First-principles data

Task: estimate the rev-vdW-DF2 with spin-orbit coupling result for a 4-layer GaSe stack in AbbA BccB CaaC BccB stacking order (stacking sequence read from the bottom up, capital letters denote anions) (remark: not checked against measurements).
Answer: fraction of the CBM state localized on layer 1 from the bottom 22 %, fraction of the CBM state localized on layer 2 from the bottom 29 %, fraction of the CBM state localized on layer 3 from the bottom 28 % and fraction of the CBM state localized on layer 4 from the bottom 20 %